Compound	Space group	Functional	Result
intermetallic Ba$_2$Sr$_2$Mg	I4/mmm	r²SCAN	magnetisation 0.022 T; spin polarisation at Fermi level -13 %
lanthanum nickel plutonium oxide La$_2$NiPuO$_8$	P-1	r2SCAN+U	magnetisation 0.14 T
cesium protactinium uranium sulfide Cs$_2$PaU$_2$S$_6$	C2/m	r2SCAN+rVV10	magnetisation 0.23 T
thallium iron fluoride Tl$_2$FeF$_6$	P-1	r2SCAN+U	magnetisation 0.34 T; spin polarisation at Fermi level 38 %
KLiMoCl6	Cc	r2SCAN+U+rVV10	magnetisation 0.098 T
vanadium manganese silicide V$_2$Mn$_3$Si	Cmmm	r²SCAN	magnetisation 0.71 T; spin polarisation at Fermi level 48 %
CePaN2Te	I4mm	r²SCAN	magnetisation 0.11 T
intermetallic V$_6$Cr$_5$Ga	Immm	r²SCAN	magnetisation 0.041 T; spin polarisation at Fermi level -38 %